First-principles data

tetragonal NbAs (I4_1md), free-standing 0.69 nm thick (100) film, 4 layers of atoms, upper face decorated with ordered oxygen adatoms (2.4 nm⁻²), J ∥ [010], T = 300 K
functional: RPBE on rescaled r2SCAN geometries
remark: not checked against measurements; a slightly lower magnetic state may exist; for the clean film: a slightly lower magnetic state may exist
ballistic conductance normalized to the clean-film value in the same crystallographic direction: 0.624

TaP (I41md), free-standing 1.14 nm thick (001) film, 8 atomic layers, unlike faces with the top one Ta-terminated, with 9 O atoms/nm² adsorbed in an ordered layer on the top face, 300 K, current along the less conductive in-plane <100> axis
functional: PBEsol + non-self-consistent spin-orbit coupling on rescaled r2SCAN geometries
remark: not checked against measurements; for the clean film: functionals differ widely on its moments
ballistic conductance normalized to the clean-film value in the same crystallographic direction: 0.453

hexagonal TaN (P-6m2), free-standing 1.3 nm thick (0001) film, 9-atomic-layer slab, Ta termination on both surfaces, ordered O overlayer adsorbed on the upper one at a coverage of 6.7 atoms/nm², 300 K, current ∥ [1-100]
functional: PBEsol + non-self-consistent spin-orbit coupling on rescaled r2SCAN geometries
remark: not checked against measurements; a slightly lower magnetic state may exist; for the clean film: functionals differ widely on its moments
ballistic conductance normalized to the clean-film value in the same crystallographic direction: 0.873

tetragonal CuAl2 (I4/mcm), free-standing 1.12 nm thick (101) film, 18-atomic-layer slab, both surfaces Al-terminated, unrelaxed spacing of 0.34 Å to the subsurface Cu layer, ordered F adlayer (4.3 atoms/nm²) on the top surface, T = 300 K, transport along [1-1-1]
functional: r2SCAN
remark: not checked against measurements; for the clean film: partly reconstructed from the ideal cut
ballistic conductance normalized to the clean-film value in the same crystallographic direction: 0.837